Calculated properties

- tetragonal Li₂HgGeTe₄ (I4̄2m), copper interstitial (Cuᵢ): r2SCAN+rVV10 (remark: with one Li atom pushed out of its site, may include the filling of a band) E_b of one added Cu atom -0.68 eV
- rhombohedral Li₄BiNb₃O₁₂ (R3), copper interstitial (Cuᵢ): DFT (r2SCAN) E_b of one added Cu atom -0.26 eV, ΔV on adding one Cu atom 21.7 Å^3, M_tot(host cell + one Cu atom) − M_tot(host cell) 1 μ_B
- tetragonal Li₂Zn₅TiS₈ (P4̄), copper interstitial (Cuᵢ): DFT (r2SCAN) (remark: with one Li atom pushed out of its site, may include the filling of a band) E_b of one added Cu atom 0.11 eV
- rhombohedral Mg₆Ti₉N₁₆ (R3̄m), copper interstitial (Cuᵢ): DFT (r2SCAN) (remark: may include the filling of a band) E_b of one added Cu atom -0.37 eV
- orthorhombic Mg₂ZrSn₂Se₈ (P2₁2₁2₁), copper interstitial (Cuᵢ): DFT (r2SCAN) (remark: may include the filling of a band) E_b of one added Cu atom 0.12 eV
- Gd2Cr3O12 (C2/c), interstitial Cu: DFT (r2SCAN) E_b of one added Cu atom 0.10 eV, ΔV on adding one Cu atom -6.0 Å^3, M_tot(host cell + one Cu atom) − M_tot(host cell) 1 μ_B
- monoclinic NbV₃O₁₀ (P2₁), copper interstitial (Cuᵢ): DFT (r2SCAN) E_b of one added Cu atom -0.14 eV, ΔV on adding one Cu atom 11.2 Å^3, M_tot(host cell + one Cu atom) − M_tot(host cell) 3 μ_B
- Li3Zn4NbSe4S4 (P-4), interstitial Cu: DFT (r2SCAN) (remark: with one Li atom pushed out of its site, may include the filling of a band) E_b of one added Cu atom -0.37 eV